Computed values

formula, system, functional, remark, result
low-density a-InGaZnO4 (ρ = 5.24 g/cm³), "In atom (bonded to 5 O; 3.60 Å from the defect) at an O vacancy (charge +2; the missing O was bonded to 2 In, 1 Ga and 1 Zn; nearest metals Zn at 1.9 Å, Ga at 2.0 Å, In at 2.3 Å, In at 3.1 Å and In at 3.6 Å)", r2SCAN, "not checked against measurements; a learned potential made the glass; includes a lasting rearrangement of the glass; without the cell's charged background, about 0.2 eV higher per unit of positive charge; with the core hole its sign may differ", "In 1s binding energy shift in the initial-state approximation, relative to the In mean in the pristine film -0.11 eV; defect-induced initial-state shift in the In 1s binding energy of the same atom 0.49 eV"
a-SiO2 with a surface OH coverage of 4.1 per nm², "reaction O-H* + MoCl5 → O-MoCl4* + HCl at a full inhibitor layer of ethanol (bound by EtOH + OH* → C2H5O* + H2O; 3.4 per nm²), 1.45 nm² cell, gas at 10 Pa", transition-state theory on rev-vdW-DF2//r2SCAN+rVV10, not checked against measurements; one patch of a glass that a learned potential made; the slab has a lower form; with estimated vibrations, log10(k/s⁻¹) from the adsorbed state at 400 °C -0.8